Calculated properties

formula; space group; theory; remark; result
MgAl; Pm-3m; hybrid DFT (HSE06); -; volume per atom 19.2 Å³ per atom
TiTaCoAl₅; P4/mmm; AM05; not the ground state; net spin moment 0.24 μB per atom